DFT results

When B at the Σ7 symmetric tilt grain boundary of bcc Mo with boundary plane (321) and tilt axis [-111] (areal solute density 1/0.93 nm⁻²) is calculated with r2SCAN (remark: this method missed its lab check), the segregation energy at the most stable site, relative to an interstitial site in bulk Mo (negative = favorable segregation) is -2.86 eV.

We ran r2SCAN on C segregant at the coincidence interface between Mo(110) and β-Si3N4(0001) (most stable interstitial site, one solute atom per 1.05 nm², matched at 15:2 surface cells, rotated by 19.5°, Si3N4 strained by 3.6% and 1.5%) (remark: not checked against measurements; an idealized interface, with no sites tried inside the Si3N4) and found that its solute segregation energy, referenced to an interstitial site in bulk Mo (negative values favour segregation) is -1.68 eV.

When H segregant at the N-terminated Mo(110)/TiN(111) coincidence interface (one solute per 0.98 nm² of interface, lattice-matched at 14:13 surface cells with a 0.8° twist, mismatch strain of 0.2% and -2.7% taken up by TiN) is calculated with r2SCAN (remark: not checked against measurements; an idealized interface, with no sites tried inside the TiN), the segregation energy at the most stable site, relative to an interstitial site in bulk Mo (negative = favorable segregation) is -0.75 eV.

We ran r2SCAN on B at the Mo/SiO2 coincidence phase boundary, (110) plane of Mo against the O-terminated (0001) plane of α-quartz SiO2 (substitutional on Mo (1.5 Å from the interface plane, one solute per 1.19 nm²), 17:6 commensurate cells, misorientation 4.7°, SiO2 strains -0.9% and -4.3%) (remark: not checked against measurements; an idealized interface, with no sites tried inside the SiO2; the partner has distorted) and found that its solute segregation energy, referenced to an interstitial site in bulk Mo (negative values favour segregation) is -1.52 eV.

We ran r2SCAN on N at the coincidence interface of Mo(110) with N-terminated WC-type TaN(0001) (most stable interstitial site, one solute atom per 1.05 nm², matched at 15:14 surface cells, rotated by 0.4°, TaN strained by 1.4% and -0.7%) (remark: not checked against measurements; an idealized interface, with no sites tried inside the TaN) and found that its solute segregation energy, referenced to an interstitial site in bulk Mo (negative values favour segregation) is -2.15 eV.

We ran r2SCAN on the B-decorated Mo(110)–bcc Ta(110) coincidence interface (lowest-energy interstice, 1 solute/0.63 nm², 9:8 surface cells, 19.5° twist, 1.1% and 1.1% strain in Ta) (remark: not checked against measurements; an idealized interface, with no sites tried inside the Ta; an atom of the conductor has entered the other material) and found that its solute segregation energy, referenced to an interstitial site in bulk Mo (negative values favour segregation) is -0.90 eV.

We ran r2SCAN on N at the coincidence interface of Mo(110) with N-terminated wurtzite AlN(000-1) (most stable interstitial site, one solute atom per 0.84 nm², matched at 6:5 surface cells, rotated by 19.5°, AlN strained by 1.4% and -0.6%) (remark: not checked against measurements; an idealized interface, with no sites tried inside the AlN) and found that its solute segregation energy, referenced to an interstitial site in bulk Mo (negative values favour segregation) is -1.62 eV.

We ran RPBE on O at the coincidence interface of Mo(110) with Ru(0001) (one solute atom per 1.05 nm², matched at 15:16 surface cells, rotated by 24.7°, Ru strained by 3% and 0.9%) (remark: not checked against measurements; an idealized interface, with no sites tried inside the Ru) and found that its segregation energy at the most stable site, relative to an interstitial site in bulk Mo (negative = favorable segregation) is -0.97 eV.

We ran PBEsol on N segregated to the coincidence interface between Mo(110) and Ti(0001) (Γ = 1/1.05 atoms/nm², 15:14 interface supercell, twisted by 0.4°, Ti lattice strained 1.4% and -0.6%) (remark: not checked against measurements; an idealized interface, with no sites tried inside the Ti; the partner has distorted) and found that its segregation energy at the most stable site, relative to an interstitial site in bulk Mo (negative = favorable segregation) is -3.74 eV.

We ran RPBE on hydrogen segregated at the Mo(110)∥Si-terminated 3C-SiC(111) coincidence interface (one solute per 0.84 nm² of interface, lattice-matched at 6:5 surface cells with a 19.5° twist, mismatch strain of 2.3% and 0.2% taken up by SiC) (remark: not checked against measurements; an idealized interface, with no sites tried inside the SiC) and found that its segregation energy at the most stable site, relative to an interstitial site in bulk Mo (negative = favorable segregation) is -0.71 eV.